1. LiYGa₄ (space group No. 187): r²SCAN elastic shear modulus 55 GPa, Young's modulus E 130 GPa
2. RhSnS (space group No. 14): r²SCAN elastic shear modulus 73 GPa, Young's modulus E 184 GPa
3. Ho₂GaSi (space group No. 11): GGA-PBEsol elastic shear modulus 60 GPa, Young's modulus E 146 GPa
4. Pt3Bi4Te2 (space group P31m): r2SCAN+D4 elastic shear modulus 19 GPa, Young's modulus E 51 GPa
5. CoAsS (cobalt arsenide sulfide) (space group No. 31): r2SCAN+rVV10 elastic shear modulus 113 GPa, Young's modulus E 269 GPa
6. Sr₄V₄O₁₁ (space group No. 5): r²SCAN elastic shear modulus 59 GPa, Young's modulus E 149 GPa
7. HoHg₃ (space group No. 194): r²SCAN elastic shear modulus 19 GPa, Young's modulus E 51 GPa
8. NiAs2O6 (space group P-31m): r²SCAN elastic shear modulus 97 GPa, Young's modulus E 246 GPa
9. Al₂SiO₅ (space group No. 63): r²SCAN elastic shear modulus 129 GPa, Young's modulus E 327 GPa; vs lab value: Al2SiO5 (sillimanite, Pnma): shear modulus = 95.1 GPa (single crystal, Voigt average from single-crystal constants, Brillouin scattering), Young's modulus = 235.9 GPa
10. YFeB4 (space group Pbam): r²SCAN elastic shear modulus 190 GPa, Young's modulus E 429 GPa
11. Tm₂TeS₂ (space group No. 71): r2SCAN+rVV10 elastic shear modulus 29 GPa, Young's modulus E 74 GPa
12. U₃Fe₂Si₇ (space group No. 65): r²SCAN elastic shear modulus 86 GPa, Young's modulus E 212 GPa
13. Ag3Au2Sn (space group Fddd): r²SCAN elastic shear modulus 22 GPa, Young's modulus E 61 GPa
14. Y₉Sb₅O₅ (space group No. 85): r2SCAN+rVV10 elastic shear modulus 45 GPa, Young's modulus E 116 GPa
15. NbMoO₄ (space group No. 65): r²SCAN elastic shear modulus 78 GPa, Young's modulus E 209 GPa
16. Li₂SmAu₃ (space group No. 123): r²SCAN elastic shear modulus 27 GPa, Young's modulus E 71 GPa
17. Ce₂Ni₂Rh₄B (space group No. 139): r²SCAN elastic shear modulus 51 GPa, Young's modulus E 139 GPa
18. Sr₃₂TaV₇N₃₂ (space group No. 1): r²SCAN elastic shear modulus 34 GPa, Young's modulus E 87 GPa
19. Pd16PbSi15 (space group Cm): r²SCAN elastic shear modulus 55 GPa, Young's modulus E 147 GPa
20. MgTi₃O (space group No. 63): r²SCAN elastic shear modulus 64 GPa, Young's modulus E 162 GPa
21. Li₄Ag₇Cd (space group No. 2): r²SCAN elastic shear modulus 22 GPa, Young's modulus E 60 GPa
22. AgCdInSe₃ (space group No. 8): r2SCAN+rVV10 elastic shear modulus 12 GPa, Young's modulus E 35 GPa
23. Hf11N12 (space group P-1): r²SCAN elastic shear modulus 175 GPa, Young's modulus E 430 GPa
24. PrCu₄Ag (space group No. 216): r²SCAN elastic shear modulus 35 GPa, Young's modulus E 96 GPa